First-principles data

orthorhombic AlAuMn2 (space group #47) by DFT (PBEsol) => electronic DOS in a window of about ±0.2 eV centered on the Fermi energy 0.812 states/eV per atom, ⟨vF⟩ 3.056 10⁵ m/s, spin polarization ratio near the Fermi energy -46.29 %, maximum spin magnetic moment on a single atom 2.922 μ_B
cubic YAs (space group #225), on the lattice of YSb by DFT (LDA) => electronic DOS in a window of about ±0.2 eV centered on the Fermi energy 0.096 states/eV per atom
TiTaSi4 (space group Amm2) by DFT (r2SCAN) => electronic DOS in a window of about ±0.2 eV centered on the Fermi energy 0.389 states/eV per atom
monoclinic W3ZrN4 (space group #12) by DFT (PBEsol) => electronic DOS in a window of about ±0.2 eV centered on the Fermi energy 0.487 states/eV per atom